Calculated properties

Within r2SCAN, a complex of tungsten on the hafnium site and sulfur on the oxygen site (W_Hf–S_O) in monoclinic hafnium(IV) oxide (lowest-energy configuration for each charge state) (remark: the supercell may bias an open shell's anisotropy; not checked against measurements) is found to have a lowest principal value of the elastic dipole (positive if it expands the crystal) (charge +1, Fermi level at the valence band top) of 5.7 eV, a middle principal value of the elastic dipole (positive if it expands the crystal) (charge +1, Fermi level at the valence band top) of 12.5 eV and a highest principal value of the elastic dipole (positive if it expands the crystal) (charge +1, Fermi level at the valence band top) of 21.6 eV.